Simulation summary

r2SCAN+rVV10 predicts that the band of the bend of OH bonded to Si (mixed with the Si-O stretch of OH bonded to Si; motion of the slab's own bonds; 2 modes per cell) at the reacting site before the step O-H* + HfCl4 → O-HfCl3* + HCl on low-cristobalite SiO<sub>2</sub>(101) (single-silanol coverage: 4.9 nm⁻²) (1.6 nm² surface cell) (remark: such values missed their lab check in r2SCAN+rVV10) has a harmonic wavenumber (intensity-weighted mean) of 983 cm-1.